amorphous SiO₂ surface with an OH density of 4.1 nm⁻², reaction [C2H5O]* + MoCl5 → Cl* + [C2H5O]MoCl4 at a full inhibitor layer of ethanol (bound by EtOH + OH* → C2H5O* + H2O; 3.4 per nm²), cell footprint 1.45 nm², gas pressure set to 10 Pa | transition-state theory on HSE06-D3(BJ)//r2SCAN+rVV10 (remark: not checked against measurements; one patch of a glass that a learned potential made; the slab has a lower form; with estimated vibrations) | log₁₀ of the net reaction rate per surface site (s⁻¹) at 250 °C, side reactions ignored -5.9 | log₁₀ of the net reaction rate per surface site (s⁻¹) at 400 °C, side reactions ignored -4.9 | log₁₀ of the net reaction rate per surface site (s⁻¹) at 550 °C, side reactions ignored -4.3
amorphous HfO2 with 6.7 OH per nm², reaction C5HF6O2* + H* → Hhfac at a full inhibitor layer of hexafluoroacetylacetone (enol) (bound by Hhfac + OH* → C5HO2F6* + H2O; 2.5 per nm²), 1.19 nm² cell | transition-state theory on r2SCAN+rVV10 (remark: this method missed its lab check on layers' densities and losses; one patch of a glass that a learned potential made) | log₁₀ of the net reaction rate per surface site (s⁻¹) at 150 °C, side reactions ignored -8.5 | log₁₀ of the net reaction rate per surface site (s⁻¹) at 250 °C, side reactions ignored -3.5 | log₁₀ of the net reaction rate per surface site (s⁻¹) at 350 °C, side reactions ignored -0.7 | log₁₀ of the net reaction rate per surface site (s⁻¹) at 450 °C, side reactions ignored 1.3
clean Mo(110), reaction Mo(CO)6 → Mo(CO)5* + CO* at a full inhibitor layer of benzotriazole (bound by benzotriazole → C6H5N3*; 2.0 per nm²), cell footprint 1.54 nm², gas pressure set to 10 Pa | transition-state theory on rev-vdW-DF2//r2SCAN+rVV10 (remark: not checked against measurements; a higher saddle may lie on the way; from a constrained structure, not a true saddle; the inhibitors move aside, over an unknown barrier; the product can fall back, so it assumes a further step that takes 1 s; with estimated vibrations) | log₁₀ of the net reaction rate per surface site (s⁻¹) at 150 °C, side reactions ignored 4.0 | log₁₀ of the net reaction rate per surface site (s⁻¹) at 250 °C, side reactions ignored 0.8 | log₁₀ of the net reaction rate per surface site (s⁻¹) at 350 °C, side reactions ignored -1.8
clean W(110), reaction HfI4 → HfI3* + I* at a full inhibitor layer of butanethiol (bound by BuSH → C4H9* + S* + ½ H2; 2.7 per nm²), less one molecule per cell,, cell footprint 1.48 nm², gas pressure set to 10 Pa | transition-state theory on rev-vdW-DF2//r2SCAN+rVV10 (remark: not checked against measurements; from a constrained structure, not a true saddle; the inhibitors move aside, over an unknown barrier; the product can fall back, so it assumes a further step that takes 1 s; with estimated vibrations) | log₁₀ of the net reaction rate per surface site (s⁻¹) at 150 °C, side reactions ignored 0.4 | log₁₀ of the net reaction rate per surface site (s⁻¹) at 250 °C, side reactions ignored 0.5 | log₁₀ of the net reaction rate per surface site (s⁻¹) at 350 °C, side reactions ignored 0.6
a-Si₃N₄ surface bearing 4.3 NH₂ groups and 4.3 NH groups per nm², reaction [C2H3O2]* + HfI4 → I* + [C2H3O2]HfI3 at a full inhibitor layer of acetic acid (bound by AcOH + NH2* → C2H3O2* + NH3; 4.3 per nm²), cell footprint 1.16 nm², gas pressure set to 10 Pa | transition-state theory on r2SCAN+rVV10 (remark: not checked against measurements; its edge-sharing tetrahedra may be unusually reactive; one patch of a glass that a learned potential made; the slab has a lower form; with estimated vibrations) | log₁₀ of the net reaction rate per surface site (s⁻¹) at 150 °C, side reactions ignored -21.9 | log₁₀ of the net reaction rate per surface site (s⁻¹) at 250 °C, side reactions ignored -16.7 | log₁₀ of the net reaction rate per surface site (s⁻¹) at 350 °C, side reactions ignored -14.3
clean Ru(0001), reaction Ru(tmm)(CO)3 → C7H5O3Ru* + H* (by C-H scission; Ru(tmm)(CO)3 = tricarbonyl(trimethylenemethane)ruthenium) at a full inhibitor layer of butanethiol (bound by BuSH → C4H9S* + ½ H2; 5.7 per nm²), cell footprint 1.57 nm², gas pressure set to 10 Pa | transition-state theory on r2SCAN+rVV10 (remark: not checked against measurements; from a constrained structure, not a true saddle; the final products' energy is unknown; the inhibitors move aside, over an unknown barrier; with estimated vibrations) | log₁₀ of the net reaction rate per surface site (s⁻¹) at 150 °C, side reactions ignored -52.9 | log₁₀ of the net reaction rate per surface site (s⁻¹) at 250 °C, side reactions ignored -43.0 | log₁₀ of the net reaction rate per surface site (s⁻¹) at 350 °C, side reactions ignored -36.3
bare TiN(100), reaction Ru(chd)(CO)3 → C9H7O3Ru* + H* (by C-H scission, on the surface's metal atoms; Ru(chd)(CO)3 = tricarbonyl(1,3-cyclohexadiene)ruthenium) at a full inhibitor layer of acetylacetone (enol) (bound by Hacac → C5H7O2* + ½ H2; 3.4 per nm²), less one molecule per cell,, 1.78 nm² cell, gas at 10 Pa | transition-state theory on optB88-vdW//r2SCAN+rVV10 (remark: not checked against measurements; from a constrained structure, not a true saddle; its electronic state is in doubt; the final products' energy is unknown; with estimated vibrations) | log₁₀ of the net reaction rate per surface site (s⁻¹) at 150 °C, side reactions ignored -19.9 | log₁₀ of the net reaction rate per surface site (s⁻¹) at 250 °C, side reactions ignored -16.5 | log₁₀ of the net reaction rate per surface site (s⁻¹) at 350 °C, side reactions ignored -14.1
amorphous Al₂O₃ surface with an OH density of 7.2 nm⁻², reaction O-H* + Hf(MeCp)2Me2 → O-Hf(MeCp)Me2* + MeCpH (Hf(MeCp)2Me2 = dimethylbis(methylcyclopentadienyl)hafnium), cell footprint 2.22 nm², gas pressure set to 10 Pa | transition-state theory on optB88-vdW//r2SCAN+rVV10 (remark: r2SCAN+rVV10 missed its lab check on sticking probabilities; includes a surface proton's move; one patch of a glass that a learned potential made; the slab has a lower form; with estimated vibrations) | log₁₀ of the net reaction rate per surface site (s⁻¹) at 150 °C, side reactions ignored 1.5 | log₁₀ of the net reaction rate per surface site (s⁻¹) at 250 °C, side reactions ignored 0.7 | log₁₀ of the net reaction rate per surface site (s⁻¹) at 350 °C, side reactions ignored 0.1 | log₁₀ of the net reaction rate per surface site (s⁻¹) at 450 °C, side reactions ignored -0.3
clean Cu(111), reaction Ru(tmm)(CO)3 → Ru(tmm)(CO)2* + CO* (Ru(tmm)(CO)3 = tricarbonyl(trimethylenemethane)ruthenium) at a full inhibitor layer of 1-hexyne (bound by BuCCH → C6H9* + ½ H2; 6.1 per nm²), cell footprint 1.48 nm², gas pressure set to 10 Pa | transition-state theory on r2SCAN+rVV10 (remark: not checked against measurements; a surface atom is drawn up, over an unknown barrier; from a constrained structure, not a true saddle; its electronic state is in doubt; the final products' energy is unknown; with estimated vibrations) | log₁₀ of the net reaction rate per surface site (s⁻¹) at 150 °C, side reactions ignored -39.3 | log₁₀ of the net reaction rate per surface site (s⁻¹) at 250 °C, side reactions ignored -31.9 | log₁₀ of the net reaction rate per surface site (s⁻¹) at 350 °C, side reactions ignored -26.9
Cu₂O(100) slab with 5.6 bridge-bonded OH per nm² (native Cu oxide model), reaction [C4H10O3P]* + Ru(tmm)(CO)3 → [C4H10O3P]Ru(tmm)(CO)2* + CO (Ru(tmm)(CO)3 = tricarbonyl(trimethylenemethane)ruthenium) at a full inhibitor layer of butylphosphonic acid (bound by BuPO3H2 + OH* → PC4H10O3* + H2O; 5.6 per nm²), cell footprint 1.43 nm², gas pressure set to 10 Pa | transition-state theory on r2SCAN+rVV10 (remark: not checked against measurements; from a constrained structure, not a true saddle; the final products' energy is unknown; with estimated vibrations) | log₁₀ of the net reaction rate per surface site (s⁻¹) at 150 °C, side reactions ignored -81.1 | log₁₀ of the net reaction rate per surface site (s⁻¹) at 250 °C, side reactions ignored -65.7 | log₁₀ of the net reaction rate per surface site (s⁻¹) at 350 °C, side reactions ignored -55.3